First-principles data

- 3R-type bilayer BN with stacking sequence Ab-Bc, stacking listed bottom to top, anions in uppercase, symmetric dual-gate doping, electronic temperature 300 K, fixed atomic positions, step = top minus bottom vacuum potential, both extrapolated to the midplane between the outermost atoms: rev-vdW-DF2 with spin-orbit coupling (remark: the same calculation in r2SCAN+rVV10 missed its lab check) out-of-plane potential step at hole sheet concentration ps = 3×10¹³ cm⁻² 25.7 mV, out-of-plane potential step at hole sheet concentration ps = 1×10¹³ cm⁻² 68.3 mV, out-of-plane potential step at hole sheet concentration ps = 0.3×10¹³ cm⁻² 108.9 mV, potential step at charge neutrality 133.4 mV
- a 3-layer stack of WSe2 in AbA BcB CaC stacking, sites lettered from the bottom, anions in capitals, doped by two symmetric gates, carriers at 300 K, atoms held fixed, steps are vacuum above minus below, each extrapolated to the plane midway between the outermost atoms: r2SCAN+rVV10 (remark: this method missed its lab check) out-of-plane potential step at hole sheet concentration ps = 3×10¹³ cm⁻² -35.7 mV, out-of-plane potential step at hole sheet concentration ps = 1×10¹³ cm⁻² -72.9 mV, out-of-plane potential step at hole sheet concentration ps = 0.3×10¹³ cm⁻² -88.2 mV, potential step at charge neutrality -95.2 mV, potential step at an electron density of 0.3×10¹³ cm⁻² -82.9 mV, potential step at an electron density of 1×10¹³ cm⁻² -59.1 mV
- parallel-aligned InSe homobilayer with AbbA-BccB stacking order, stacking listed bottom to top, anions in uppercase, symmetric dual-gate doping, electronic temperature 300 K, fixed atomic positions, step = top minus bottom vacuum potential, both extrapolated to the midplane between the outermost atoms: LDA (remark: the same calculation in r2SCAN+rVV10 missed its lab check) out-of-plane potential step at hole sheet concentration ps = 3×10¹³ cm⁻² -13.2 mV, out-of-plane potential step at hole sheet concentration ps = 1×10¹³ cm⁻² -13.9 mV, out-of-plane potential step at hole sheet concentration ps = 0.3×10¹³ cm⁻² -14.2 mV, potential step at charge neutrality -14.4 mV, potential step at an electron density of 0.3×10¹³ cm⁻² -15.6 mV, potential step at an electron density of 1×10¹³ cm⁻² -18.1 mV
- 4-layer MoS2 slab with stacking order AbA BcB CaC AbA, stacking listed bottom to top, anions in uppercase, symmetric dual-gate doping, electronic temperature 300 K, fixed atomic positions, step = top minus bottom vacuum potential, both extrapolated to the midplane between the outermost atoms: rev-vdW-DF2 (remark: the same calculation in r2SCAN+rVV10 missed its lab check) out-of-plane potential step at hole sheet concentration ps = 3×10¹³ cm⁻² -71.0 mV, out-of-plane potential step at hole sheet concentration ps = 1×10¹³ cm⁻² -135.2 mV, out-of-plane potential step at hole sheet concentration ps = 0.3×10¹³ cm⁻² -171.3 mV, potential step at charge neutrality -189.2 mV, potential step at an electron density of 0.3×10¹³ cm⁻² -163.3 mV, potential step at an electron density of 1×10¹³ cm⁻² -113.3 mV